ScCp2Cl adsorbed on Al/Sc-terminated Al3Sc(111) precovered with 15.3 Al per nm², slab area 2.03 × 10⁻¹⁴ cm² per cell; rev-vdW-DF2 (remark: the surface itself rearranges; the layer rearranges into a higher form than its reference, and a lower one may exist); d_min(Sc–Al), adsorbate Sc to surface Al: 2.97 Å; d_min(Cl–Al), adsorbate Cl to surface Al: 2.26 Å; d_max(Sc-C) within the adsorbate: 2.51 Å; longest C-C bond length in the adsorbate: 1.42 Å; internal Sc-Cl bond length of the adsorbate: 2.65 Å